Computed values

| crystal | space group | method | remark | result |
|---|---|---|---|---|
| AgBi3O6 | P2/m | DFT (LDA) | doubtful | hole eff. mass (directional harmonic avg.) 2.378 m0 |
| Cu3Sc3SiSe8 | P-4 | DFT-PBEsol | doubtful | hole eff. mass (directional harmonic avg.) 2.324 m0 |
| CsCN | Pmmn | hybrid DFT (HSE06) | doubtful | hole eff. mass (directional harmonic avg.) 2.302 m0 |
| Cd2AsBr | I-42d | PBEsol+D3 | - | hole eff. mass (directional harmonic avg.) 0.703 m0 |
| TiSnGe2O8 | Imm2 | DFT-PBEsol | - | hole eff. mass (directional harmonic avg.) 1.494 m0; arithmetic mean of the Voigt and Reuss shear moduli 106.5 GPa; VRH Young's modulus 274.1 GPa; ν_VRH 0.287; longitudinal sound velocity v_l (polycrystalline) 7.787 km/s |
| Ag2TlInI4 | P2/m | DFT-PBEsol | doubtful | hole eff. mass (directional harmonic avg.) 0.478 m0 |
| SrSc2HfO6 | R3 | DFT-PBEsol | doubtful | hole eff. mass (directional harmonic avg.) 2.330 m0 |
| Ca3SnTe4 | I-42m | DFT (r2SCAN) | - | hole eff. mass (directional harmonic avg.) 1.028 m0 |
| Rb3LaCl6 | R-3 | DFT (r2SCAN) | doubtful | hole eff. mass (directional harmonic avg.) 5.251 m0 |
| Bi2LuO4F | C2/m | DFT-PBEsol | - | hole eff. mass (directional harmonic avg.) 1.018 m0 |
| Au3VSe4 | P-43m | WC | - | hole eff. mass (directional harmonic avg.) 0.384 m0; arithmetic mean of the Voigt and Reuss shear moduli 14.66 GPa; VRH Young's modulus 38.48 GPa; C11 60.07 GPa; C12 21.29 GPa |
| Rb2AgInI4 | P2/m | DFT (r2SCAN) | doubtful | hole eff. mass (directional harmonic avg.) 1.063 m0 |
| PbZn3Se2Te2 | R3m | SCAN+rVV10 | - | hole eff. mass (directional harmonic avg.) 0.376 m0 |
| Rb6OTe2 | P-3m1 | DFT-PBEsol | doubtful | hole eff. mass (directional harmonic avg.) 1.232 m0 |
| Li3NbSeTe3 | R3m | DFT-PBEsol | doubtful: the gap is so narrow that the bands may be inverted | hole eff. mass (directional harmonic avg.) 0.266 m0 |
| Mg2ZnSn3O6 | Fmm2 | DFT (r2SCAN) | doubtful | hole eff. mass (directional harmonic avg.) 0.831 m0 |
| CaSiGeO5 | C2/c | DFT (r2SCAN) | doubtful | hole eff. mass (directional harmonic avg.) 2.826 m0 |
| AuAsS2 | Pm | r2SCAN+D4 | doubtful | hole eff. mass (directional harmonic avg.) 0.949 m0 |
| AgSr2Br5 | C2/c | DFT (LDA) | doubtful | hole eff. mass (directional harmonic avg.) 0.906 m0 |
| ScClIBr | C2 | rev-vdW-DF2 | - | hole eff. mass (directional harmonic avg.) 1.050 m0; largest normal-mode wavenumber at the simulation cell's Brillouin-zone center 314.1 cm⁻¹ |
| KBrF2 | P63/mmc | DFT (LDA) | - | hole eff. mass (directional harmonic avg.) 1.720 m0; C11 32.51 GPa; C12 19.85 GPa; C13 23.62 GPa; C33 39.66 GPa |
| BiAsTe2S | P2/m | MS1 | - | hole eff. mass (directional harmonic avg.) 0.290 m0 |
| CdIn2GeN4 | I-42m | DFT (r2SCAN) | - | hole eff. mass (directional harmonic avg.) 0.161 m0 |
| MnBeZn2O4 | I-42m | r2SCAN+rVV10 | - | hole eff. mass (directional harmonic avg.) 2.798 m0; highest spin magnetic moment among all atomic sites 4.164 μB |
| K2CaGe2S4 | C2/m | AM05 | doubtful | hole eff. mass (directional harmonic avg.) 0.596 m0 |
| MgZnCdHgSe4 | I-4 | DFT (r2SCAN) | - | hole eff. mass (directional harmonic avg.) 0.274 m0; largest normal-mode wavenumber at the simulation cell's Brillouin-zone center 275.2 cm⁻¹; E_mix (ref. Mg2CdHgSe4 and Zn2CdHgSe4, both I-42m) 0.976 meV atom⁻¹ |
| HfZrSnS6 | P312 | DFT (r2SCAN) | - | hole eff. mass (directional harmonic avg.) 0.868 m0 |
| Sc2InAl3N6 | P-3m1 | GAM | - | hole eff. mass (directional harmonic avg.) 0.644 m0 |
| SrCaSb2O4Cl2 | Amm2 | optB86b-vdW | - | hole eff. mass (directional harmonic avg.) 2.467 m0 |
| Sb2SiO5 | Cmc21 | DFT (r2SCAN) | doubtful: it relaxed to a cell whose proportions differ from the given one's by over 8% | hole eff. mass (directional harmonic avg.) 2.919 m0 |
| Ca3Mg3N4 | C2 | DFT (r2SCAN) | doubtful | hole eff. mass (directional harmonic avg.) 0.859 m0 |
| K2MgSnTe4 | I-42m | DFT (r2SCAN) | - | hole eff. mass (directional harmonic avg.) 0.654 m0 |